Calculated properties

Task: estimate the DFT (r2SCAN) result for Pb3SnTe4 [C2/m, #12] ((001) biaxial strain, ε = +1%).
Answer: average electron effective mass 0.15 m0

Q: What does GAM give for FePSe [P21/c, #14]?
A: The average electron effective mass is 2.16 m0.

Task: estimate the MS-B86bl result for Hf2Sn3Se10 [P-3m1, #164].
Answer: average electron effective mass 0.40 m0

Task: estimate the HSE06+D3(BJ) result for C2H2N4O12 [P21/c, #14] ((010) biaxial strain, ε = -1.2%).
Answer: average electron effective mass 6.50 m0

Task: estimate the DFT (r2SCAN) result for LaAl4ScO9 [Cm, #8] (remark: doubtful).
Answer: average electron effective mass 0.95 m0

Q: What does DFT (r2SCAN) give for GaTaO4 [Imm2, #44]?
A: The average electron effective mass is 0.96 m0.

Q: What does r2SCAN+D3(BJ) give for C4Br4S3 [P-1] (+1.5% biaxial strain in the (010) plane, other dimensions held)?
A: The average electron effective mass is 1.52 m0.

Q: What does hybrid DFT (HSE06) give for Al5PAs2Sb2 [I-4m2, #119] (same cell size and shape as Ga5PAs2Sb2)?
A: The average electron effective mass is 0.23 m0.

Task: estimate the r2SCAN+rVV10 result for C2H3P [Cmc21, #36] (remark: doubtful).
Answer: average electron effective mass 1.33 m0

Q: What does HISS give for C6H4F8N2O6 [P-1, #2] (+1.6% equibiaxial strain in (100), other strain components zero) (remark: doubtful)?
A: The average electron effective mass is 8.21 m0.

Experimentally, HgSe (F-43m) has an electron mass of 0.03 m_e (density-of-states).
Q: What does TASK give for cinnabar-type HgSe [P3221]?
A: The average electron effective mass is 0.45 m0.

Q: What does DFT (r2SCAN) give for Pb3SeO6 [R-3, #148]?
A: The average electron effective mass is 0.52 m0.

Task: estimate the TASK result for Mn2GeI6 [P-31m, #162] (remark: doubtful).
Answer: average electron effective mass 2.43 m0

Task: estimate the DFT (r2SCAN) result for Ga7AlTe3Se5 [P3m1, #156].
Answer: average electron effective mass 0.53 m0

Task: estimate the DFT (PBEsol) result for RbKCdO2 [I4mm, #107] ((001) biaxial strain, ε = -3%).
Answer: average electron effective mass 0.67 m0

Q: What does hybrid DFT (HSE06) give for KNCO [R3m, #160]?
A: The average electron effective mass is 0.67 m0.